First-principles data

Task: estimate the r2SCAN+U result for Ni4TaNb4Sb3O24 (P1, #1).
Answer: shear elastic modulus 89 GPa and Young's modulus E 232 GPa